First-principles data

monoclinic RbLiCd₃O₄ (rubidium lithium cadmium oxide) (space group No. 8), (010) surface, 7.3 Å slab by r2SCAN -> ionisation energy 4.81 eV